At the GGA-PBEsol level, PbZn<sub>3</sub>SSe<sub>3</sub> in Pmm2 (under uniaxial strain of +0.5% in the [010] direction) shows a theoretical electronic band gap of 0.59 eV.

At the r²SCAN level, Y3Pt4As4 in Immm shows a theoretical electronic band gap of 0.00 eV.

At the DD-PBE0 level, LiLaO<sub>2</sub> in P4/nmm shows a theoretical electronic band gap of 3.22 eV.

According to SCAN+rVV10, Ge<sub>3</sub>Si<sub>3</sub>C<sub>2</sub> in Pm has a theoretical electronic band gap of 0.00 eV.

At the HSE level, MgCd<sub>4</sub>Zn<sub>3</sub>S<sub>8</sub> in P3m1 shows a theoretical electronic band gap of 2.38 eV.

At the vdW-DF-cx level, MnAs2Se2 in P-3m1 shows a theoretical electronic band gap of 0.00 eV.

According to HSE03, WHfTe<sub>4</sub> in Cm has a theoretical electronic band gap of 0.00 eV.

According to HSE, CuFe<sub>4</sub>AlTe<sub>8</sub> in P-42m (remark: not the ground state) has a theoretical electronic band gap of 0.00 eV.

According to MS2, Pb<sub>2</sub>MgHgS<sub>4</sub> in Pmm2 has a theoretical electronic band gap of 0.00 eV.

According to vdW-DF3-opt2, SrTl<sub>2</sub>As<sub>2</sub> in R-3m has a theoretical electronic band gap of 0.00 eV.

At the TASK level, YLuAl2O6 in P-3m1 shows a theoretical electronic band gap of 5.71 eV.

According to GGA-PBEsol, Mg2Zn3S2Te3 in R3m (-1% uniaxial strain along [1-100]) has a theoretical electronic band gap of 0.58 eV.